DFT results

* clean Cu(111) surface, inhibitor layer of methanesulfonic acid (bound by MeSO3H → CH3SO3* + ½ H2), simulation cell cross-section 1.48 nm²: r²SCAN+rVV10 (remark: this method missed its lab check on layers' densities and losses) mean reaction energy of the molecules added between 4 and 4.7 per nm² -1.19 eV, mean reaction energy of the molecules added between 4.7 and 5.4 per nm² -0.65 eV, mean reaction energy of the molecules added between 5.4 and 6.1 per nm² 0.35 eV
* clean Mo(110) surface, inhibitor layer of butyltrihydroxysilane (bound by Si(nBu)(OH)3 → SiC4H11O3* + ½ H2), simulation cell cross-section 1.54 nm²: RPBE//r²SCAN+rVV10 (remark: r2SCAN+rVV10 missed its lab check on layers' densities and losses) mean reaction energy of the molecules added between 0 and 0.7 per nm² -0.76 eV, mean reaction energy of the molecules added between 0.7 and 1.3 per nm² -0.72 eV, mean reaction energy of the molecules added between 1.3 and 2 per nm² -0.79 eV, mean reaction energy of the molecules added between 2 and 2.6 per nm² -0.97 eV, mean reaction energy of the molecules added between 2.6 and 3.3 per nm² -0.73 eV, mean reaction energy of the molecules added between 3.3 and 3.9 per nm² -0.88 eV